DFT results

Crystal; Case; Theory; Remark; Result
K single atom on pristine 1H-phase MoSe2 monolayer, free-standing; where it lands; r2SCAN+rVV10; -; "Bader charge of K 0.89 e; shortest K-Se distance 3.21 Å"
single K atom on freestanding 1H-MoS2 monolayer with two adjacent S vacancies in the top S layer; where it lands from above; r2SCAN+rVV10; -; "Bader charge of K 0.88 e; Hirshfeld moment of K 0.01 μB; net spin moment 1 μB; shortest K-S distance 3.33 Å; shortest K-Mo distance 3.71 Å"
an extra K atom in amorphous Nb2O5; charge +1, mean over cells; DFT-r2SCAN; a learned potential made the glass; "Bader charge of K (at the start of migration) 0.88 e; net spin moment (at the start of migration) 0 μB; distance from K to its nearest atom (at the start of migration) 2.62 Å; strain energy of the glass (at the start of migration) 0.34 eV"